DFT results

r²SCAN predicts that zirconium at the silicon position (Zr_Si) in zinc-blende SiC (neutral charge state) has a displacement of Zr from the lattice site of 0.01 Å.